According to MACE-MPA-0 (machine-learned potential), ScGa2AlO6 (space group Cm) has a Voigt–Reuss–Hill shear modulus of 35.67 GPa, a VRH-averaged elastic modulus E of 98.42 GPa, a Poisson's ratio (Hill) of 0.379, a polycrystalline longitudinal elastic wave velocity vl of 6.207 km/s, a polycrystalline transverse sound velocity of 2.736 km/s and a ΘD (elastic) of 417.1 K.
At the MACE-MPA-0 (machine-learned potential) level, BeZn5S5Te (space group #156) shows an elastic stiffness constant C44 of 25.80 GPa, a Poisson's ratio (Hill) of 0.299, a polycrystalline longitudinal elastic wave velocity vl of 5.089 km/s, a polycrystalline transverse sound velocity of 2.725 km/s and a ΘD (elastic) of 330.5 K.
According to PBEsol, ScTaO4 (scandium tantalate) (space group #2) has a bulk modulus B of 188 GPa.
According to HSE06@PBE, SnGeO4 (space group #14) (+1% biaxial strain in the (001) plane) has a calculated lowest direct bandgap of 2.337 eV.
At the PBE level, a freestanding sheet of SnBiSbTe4 shows a length of lattice vector a of 4.401 Å, a nearest-neighbor distance averaged over all atoms of 3.100 Å and a thickness d from the bottommost to the topmost atom of 11.22 Å.
According to r2SCAN, HfZrSi2O8 (space group Cm) has a Si-site bond length averaged over the 5 nearest neighbours of 1.792 Å.
According to PBEsol, the yttrium scandium indium nitride Y2ScInN4 (space group #160) (+1.5% shear strain between [1-100] and [0001]) (remark: doubtful) has a me* of 0.37 m_e.
According to PBE0@PBE, In6P5As (space group #21) has a calculated Eg of 1.63 eV.
At the r2SCAN level, the cadmium tin magnesium oxide Cd2SnMgO4 (space group #99) (at 10 GPa) shows a V/N of 12.7 Å³/atom.
According to LDA, the Mn-Fe-Pt-Ni compound MnFe2Pt2Ni7 (space group #47) has a magnetic moment of 1.18 μB/atom.
According to LDA, ScGe2SbTe5 (space group P3m1) (+1.5% biaxial strain in the (0001) plane, other dimensions held) has a directionally averaged hole effective mass (harmonic mean) of 0.178 m_e.
According to PBEsol, layered LiTiO2 (space group R-3m) (on the lattice of LiMoO2) has a mean density of states in a window of roughly ±0.2 eV centred on EF of 0.304 states/eV per atom and a Fermi-surface average of vF of 4.808 10⁵ m/s.
According to LDA, ZrTi2GeO8 (space group #8) (+1.5% shear strain between [100] and [010]) (remark: doubtful) has a me* of 0.98 m_e.
At the PBEsol level, SnSi3O8 (space group #5) (-1.2% biaxial strain in the (001) plane) shows a directionally averaged hole effective mass (harmonic mean) of 3.810 m_e, an energy difference ΔE with respect to the unstrained lattice of 0.843 meV per atom and an average of the two in-plane principal stresses (tension taken as positive) of -0.363 GPa.
According to LDA, MgGeN2 (space group R3m) (+2% biaxial strain in the (0001) plane) (remark: doubtful) has a lowest zone-center optical phonon frequency (negative if imaginary) of 171.8 1/cm.
At the PBEsol level, GeHf5N8 (space group #216) (remark: without LO-TO splitting) shows an ω_max(Γ) of 820 1/cm.